Computed values

## near-interface indium vacancy at the Al₂O₃/In₀.₅Ga₀.₅As(001) interface with cation termination, 0.3 Å into the In0.5Ga0.5As from interface 2, the lower cation-terminated (001) face of In0.5Ga0.5As against Al2O3, at a site bonded to 2 As + 3 O
r2SCAN results
remark: one site in one model; one charge is only metastable; includes a wider rearrangement of the stack; the same calculation in HSE06 missed its lab check
ε(-2/-3) − E_VBM, In₀.₅Ga₀.₅As: 0.57 eV

## missing arsenic atom near the interface of In₀.₅Ga₀.₅As coherently grown on InP(001), 9.6 Å into the In0.5Ga0.5As from interface 2, at a site bonded to 2 Ga + 2 In
HISS results
remark: one site in one model; one charge is only metastable; the same calculation in HSE06 missed its lab check
ε(+3/+1) − E_VBM, In₀.₅Ga₀.₅As: -0.09 eV
ε(+2/+1) − E_VBM, In₀.₅Ga₀.₅As: -0.37 eV
ε(+1/0) − E_VBM, In₀.₅Ga₀.₅As: 0.99 eV